First-principles data

We ran RPBE//r2SCAN+rVV10 on the etch step (*Si)2(*SiBr)SiBr → the surface without it + SiBr2(g) (SiBr2 leaving, with its neighbour's Br; once the site has reacted with 1 Br2) on clean Si(100) p(2×2) with asymmetric dimers (simulation cell with a 1.18 nm² cross-section parallel to the surface) (remark: not checked against measurements; for the first to leave a perfect terrace; it's only for a move to another site) and found that its reaction energy with the adsorbed products as the final state is 2.34 eV. We ran r2SCAN on an O atom (bonded to 2 Ga and 2 Zn at 1.86 to 2.24 Å) in low-density a-InGaZnO4 (ρ = 5.53 g/cm³) (non-defective cell, melt-quench realization 6) (remark: such values missed their lab check; a learned potential made the glass) and found that its ¹⁷O quadrupole coupling constant (C_Q) is -2.08 MHz and its electric-field-gradient (EFG) asymmetry η is 0.88. We ran r2SCAN on a Cr-vacancy complex (VIr–CrIr) in Ir (in the lowest-energy configuration along its migration path) (remark: a rival form or path lies close; the same calculation in PBEsol missed its lab check) and found that its minimum principal component of the elastic dipole tensor (positive = expansive) is -16.4 eV, its second-largest principal component of the elastic dipole tensor (positive if the defect expands the lattice) is -16.4 eV and its maximum eigenvalue of the elastic dipole tensor Pij (positive = expansive) is -15.9 eV. When SiCl4* on Ni/Si-terminated NiSi(111) with Si* preadsorbed at 2.6 nm⁻² (1.16 nm² of surface per periodic cell) is calculated with RPBE//rev-vdW-DF2 (remark: the same calculation in rev-vdW-DF2 missed its lab check on clean surfaces), the chemisorption or physisorption energy (negative if bound) is 0.24 eV and the shift in adsorption energy vs. the clean surface (positive if weaker) is 0.00 eV.